formula, space group, system, functional, result
Al3 C6 Zr4, P6_3/mmc, (0001) surface plane, r2SCAN, surface energy 1.82 J m-2
BaSrPrNbO6, P-1, -, HSE06, average volume per atom 15.4 Å³ per atom
Al4 O8 Ti1, C2/m, substitutional Mn impurity at the Al site, "r2SCAN, against HSE06's band edges", "donor level below the CBM 1.31 eV; E_A − E_V 3.43 eV; trap depth of the deepest defect level, relative to the nearest band edge 1.31 eV"
C3 N1 Ti8, P6_3mc, -, r2SCAN, shear modulus of elasticity 87 GPa; Young's modulus E 222 GPa
Mg1 S2 Zn1, Pna2_1, (1 2 0) surface plane, r2SCAN, surface energy 0.56 J m-2
Ge2 Se1 Te1, R-3m, -, r2SCANh, calculated electronic band gap 0.50 eV
Gd4C2Cl5, Immm, (011) surface, r2SCAN, WF 3.59 eV
Cu2CdSnTe4, I-42m, elements: metals, r2SCAN+rVV10, lowest E_f (antisite pair) 0.18 eV
Au3 Ce1 Pt2, Imm2, (1 0 0) surface plane, r2SCAN, WF 4.62 eV
C2 N4 Ti9, P-3c1, (10-12) surface plane, PBEsol, surface energy 2.39 J m-2
Al1 Hg1 Sb1 Te1, R3m, -, r2SCAN+rVV10, magnetic moment per atom 0.00 μB per atom
Rb2 Te3, Pnma, -, HSE06, calculated electronic band gap 1.39 eV